Computed values

| formula | system | functional | transition-state interatomic distance of the Ge–Si bond made in the reaction [Å] | transition-state interatomic distance of the Cl–Si bond made in the reaction [Å] | R(Ge-Cl) in the transition-state geometry, bond broken [Å] | lower bound on ν_imag at the transition state [cm⁻¹] |
|---|---|---|---|---|---|---|
| H-terminated Si(001)-(2×1) except at the reaction site | reaction GeCl4(g) → GeCl3* + Cl* (dissociative adsorption) at the two atoms of one dimer (bare Si and bare Si), 2.36 nm² cell | r²SCAN+rVV10 | 3.17 | 3.96 | 2.15 | 73 |